LDA gives monoclinic LaTaO4 a shortest distance between two atoms of 1.913 Å.
PBE predicts that monoclinic PtNi3 in C2/c, monoclinic has a shortest distance between two atoms of 2.504 Å.
PBE predicts that the (11-20) surface of Li4CdP2 in R-3m (8.7 Å film) (remark: doubtful) has a shortest distance between two atoms of 2.355 Å.
PBEsol predicts that monoclinic Ag2CuSn in P2_1/m, monoclinic has a shortest distance between two atoms of 2.698 Å.
PBE gives the (100) surface of Au3Bi in Pmmn (11.6 Å film) (remark: doubtful) a shortest distance between two atoms of 2.842 Å.
PBE predicts that the (001) surface of monoclinic TiGe2O6 in C2, monoclinic (17.6 Å thick) (remark: doubtful) has a shortest distance between two atoms of 1.752 Å.
PBEsol predicts that Mg2Be4P3N in Cm has a shortest distance between two atoms of 1.746 Å.
PBE predicts that monoclinic AlNbO4 has a shortest distance between two atoms of 1.800 Å.
PBE gives monoclinic GeZrO4 in P2_1/m, monoclinic a shortest distance between two atoms of 1.786 Å.
PBEsol predicts that monoclinic ordered ReSi0.5Ge0.5 in P2_1, monoclinic has a shortest distance between two atoms of 2.403 Å.
LDA gives monoclinic MnFe3 in C2/m, monoclinic a shortest distance between two atoms of 2.391 Å.
LDA predicts that monoclinic Ga2O3 has a shortest distance between two atoms of 1.820 Å.
PBE predicts that Sb2BiBrI2 in P21 has a shortest distance between two atoms of 2.938 Å.
PBE predicts that BaSeS in Cc has a shortest distance between two atoms of 2.293 Å.
PBEsol gives monoclinic CoCu4 in C2/m, monoclinic a shortest distance between two atoms of 2.472 Å.
PBE predicts that Ni2Cu2Al3 in C2/m has a shortest distance between two atoms of 2.487 Å.
PBEsol predicts that monoclinic HfTiGe2Si2 in C2, monoclinic has a shortest distance between two atoms of 2.612 Å.
LDA gives monoclinic ordered Sb2S1.5Te1.5 in C2/m, monoclinic a shortest distance between two atoms of 2.641 Å.
PBEsol predicts that monoclinic Pb3Se2Te in P2_1/m, monoclinic has a shortest distance between two atoms of 3.061 Å.
PBEsol predicts that Ge5SSe2Te2 in Cm has a shortest distance between two atoms of 2.532 Å.
PBEsol gives monoclinic ordered Cd0.5Zn0.5Se in Cm, monoclinic a shortest distance between two atoms of 2.430 Å.
PBEsol gives Zr2NiZnAl2 in C2/m a shortest distance between two atoms of 2.382 Å.
PBE predicts that monoclinic FeCo2Se4 in C2/m, monoclinic has a shortest distance between two atoms of 2.347 Å.
PBEsol gives monoclinic Al5InP3As3 in Cm, monoclinic a shortest distance between two atoms of 2.383 Å.
PBEsol predicts that Pt2GeSi in P21/m has a shortest distance between two atoms of 2.411 Å.
PBEsol gives monoclinic Ga4Al2Sb3As3 in Cm, monoclinic a shortest distance between two atoms of 2.456 Å.
PBEsol predicts that monoclinic CrFe4 in C2/m, monoclinic has a shortest distance between two atoms of 2.413 Å.
PBEsol gives monoclinic NaLi2Sc3N3Cl3 in Cm, monoclinic a shortest distance between two atoms of 2.068 Å.
PBE predicts that monoclinic KAg3Se2 in C2/m, monoclinic has a shortest distance between two atoms of 2.626 Å.
PBE gives YTaO4 in P21 a shortest distance between two atoms of 1.956 Å.
r²SCAN gives Ga4AlAs5 in Cm a shortest distance between two atoms of 2.451 Å.
PBE predicts that HfTiO4 in P21/m has a shortest distance between two atoms of 1.749 Å.